Calculated properties

compound; case; method; remark; activation energy from the adsorbed reactant [eV]
Ru(10-11) surface step from RuO(acac)* to Ru(acac)* + O*; acac: acetylacetonate; optB88-vdW//rev-vdW-DF2; the same calculation in rev-vdW-DF2 missed its lab check; 0.38
elementary step CHCHCCHCH* + * → CHCHC* + C2H2* on Mo(110); -; rev-vdW-DF2; this method missed its lab check; 0.59